Computed values

orthorhombic Ti4CuAu3 [Pmma, orthorhombic], (001) facet by r2SCAN -> surface energy per unit area 1.66 J/m²
LaRu2P2 [P21/m] by r2SCAN -> volumetric mass density 6.95 g cm⁻³, energy above the convex hull of competing phases 36 meV/atom, cohesion energy 5.78 eV atom⁻¹, N(EF) 0.42 per eV per atom
trigonal Ta2N [P-31m, trigonal], (0001) facet by r2SCAN -> E_vac − EF 4.85 eV
rhombohedral RbHf3NbN5 [R3m, rhombohedral] by r2SCAN -> cell volume per atom 13.0 Å3/atom
tetragonal La15Pt44B16 [I4/mmm, tetragonal] by r2SCAN -> volumetric mass density 14.34 g cm⁻³, energy above the convex hull of competing phases 24 meV/atom, cohesion energy 6.39 eV atom⁻¹, N(EF) 0.21 per eV per atom
triclinic Nd16C2O23 [P1, triclinic] by r2SCAN (remark: 4f moments left out) -> magnetization M 0.00 μB/atom
InNb2O5 [Pnma] by r2SCAN -> ΔEf -2.44 eV atom⁻¹
La3Lu3MoSb2 [P-62m], (11-20) surface by PBEsol -> surface energy per unit area 0.97 J/m²
tetragonal AgSn2Te3 [P4/mmm, tetragonal] by r2SCAN -> cell volume per atom 29.4 Å3/atom
tetragonal Fe2Rh3Pd [P4/mmm, tetragonal], (101) facet by r2SCAN -> E_vac − EF 4.36 eV
orthorhombic Hg2CdBe3Te6 [Fdd2, orthorhombic] by r2SCAN+rVV10 -> magnetization M 0.00 μB/atom
tetragonal Ni11CuIn2AlTe2 [I4mm, tetragonal] by r2SCAN -> cell volume per atom 13.8 Å3/atom
trigonal NiCu6Sn2 [P3m1, trigonal] by r2SCAN -> volumetric mass density 9.28 g cm⁻³, cohesion energy 3.81 eV atom⁻¹, N(EF) 0.26 per eV per atom
tetragonal TiMnFe4Si2 [P4/mmm, tetragonal] by r2SCAN -> cell volume per atom 11.0 Å3/atom
CaYGaGeO6 [P21], (111) surface by r2SCAN+rVV10 -> surface energy per unit area 1.67 J/m²
orthorhombic BiPdO4 [Cmmm, orthorhombic] by r2SCAN -> shear modulus 65 GPa, Young's modulus E 173 GPa
monoclinic K2PbSnBr2Cl4 [P21/c, monoclinic] by G0W0 with spin-orbit coupling -> theoretical band gap 2.60 eV
orthorhombic NaSn2I5 [Pbam, orthorhombic] by HSE06+D3 -> theoretical band gap 2.34 eV
Na3Cu3P2 [R-3m] by r2SCAN -> ΔEf -0.41 eV atom⁻¹
tetragonal Sr3Al2O5Te [P4/mmm, tetragonal] by r2SCAN -> clamped-ion permittivity ε∞ computed with the r2SCAN functional 4.45
tetragonal ZrNbGe [P4/nmm, tetragonal] by r2SCAN -> volumetric mass density 7.60 g cm⁻³, energy above the convex hull of competing phases 12 meV/atom, cohesion energy 6.09 eV atom⁻¹, N(EF) 0.41 per eV per atom
triclinic BiZrO4 [P-1, triclinic] by the study of doping limits (r2SCAN, against HSE06's band edges) -> E_CBM − E_pin for n-type doping 1.02 eV, p-type doping limit above the VBM 1.04 eV
SrCuGa [Pnma], (101) surface by r2SCAN -> surface energy per unit area 0.53 J/m²
tetragonal La2OsC [P4/mbm, tetragonal] by r2SCAN -> volumetric mass density 7.52 g cm⁻³, energy above the convex hull of competing phases 107 meV/atom, cohesion energy 6.10 eV atom⁻¹, N(EF) 0.65 per eV per atom